Simulation summary

formula & space group & case & functional & remark & result \\
\hline
HfTiO4 & I-4m2 & +2% uniaxial strain along [001] & DFT-HSE06 & - & calculated smallest direct gap 4.031 eV \\
GaB$_{12}$C$_2$ & R$\bar{3}$m, #166 & +2.4% uniaxial strain along [0001] & DFT-PBEsol & doubtful: the average over energy may be far from the value at the Fermi level itself, and can even change the other way & N(E) within ~0.4 eV of E$_F$ 0.128 states/eV per atom \\